Calculated properties

Formula  Case  Method  Remark  Highest defect-mode frequency in the harmonic, fixed-host approximation [cm^-1]  Bader charge of that F [e]
fluorine incorporated in place of oxygen in the amorphous InGaZnO<sub>4</sub> network  charge +1, as a fluoride ion, with F bonded to Ga at 2.01 Å, In at 2.34 Å, In at 2.42 Å, Zn at 2.43 Å  r²SCAN  a learned potential made the glass  337  -0.81